{"formula": "Rb3Tm3ThTe8 (rubidium thulium thorium telluride)", "sg": "R-3m, No. 166", "xc": "r2SCAN+rVV10 shifted to the HSE06 gap", "refractive index at long wavelengths": 2.50, "electronic permittivity": 6.23, "refractive index at 589 nm": 2.84, "birefringence at long wavelengths": 0.209, "birefringence at 589 nm": 0.405, "onset of direct absorption at 1 per μm [eV]": 2.58}
{"formula": "YBi3Ti3O12 (yttrium bismuth titanium oxide)", "sg": "Pc, No. 7", "xc": "r2SCAN shifted to the HSE06 gap", "refractive index at long wavelengths": 2.29, "electronic permittivity": 5.27, "refractive index at 589 nm": 2.37, "birefringence at long wavelengths": 0.041, "birefringence at 589 nm": 0.047, "Abbe number": 24}
{"formula": "scandium(III) selenide (Sc2Se3)", "sg": "R-3m, No. 166", "xc": "r2SCAN+rVV10 shifted to the HSE06 gap", "refractive index at long wavelengths": 2.77, "electronic permittivity": 7.65, "refractive index at 589 nm": 3.09, "birefringence at long wavelengths": 0.237, "birefringence at 589 nm": 0.342, "onset of direct absorption at 1 per μm [eV]": 2.73}
{"formula": "LiSbTeO6", "sg": "P-31c", "xc": "r2SCAN shifted to the HSE06 gap", "refractive index at long wavelengths": 1.83, "electronic permittivity": 3.35, "refractive index at 589 nm": 1.86, "birefringence at long wavelengths": 0.087, "birefringence at 589 nm": 0.090, "Abbe number": 43}